tetragonal BaSrTe$_{4}$ (space group P4/nbm, tetragonal); r2SCAN+rVV10; volume per atom: 36.5 Å³ per atom